DFT results

r2SCAN molecular dynamics gives the Sb recoil in GaSb [F-43m, no. 216] (PKA bonded to 4 Ga, 144-atom supercell, T = 0 K, recoil about 3° off [100] and 52° from the direction to a bonded neighbor, impact parameter 2.0 Å with the Ga atom 4.7 Å ahead, single trajectory at a PKA energy of 13.1 eV) (remark: the atoms were still rearranging at a trajectory's end) a final number of gallium vacancies (V_Ga) of 0.00, a final number of antimony vacancies (V_Sb) of 0.00, a total number of atoms left in interstitial, off-lattice or antisite positions of 2, a number of atoms that replaced another atom of the same element of 1 and a final PKA distance d_final from its starting site of 2.4 angstrom.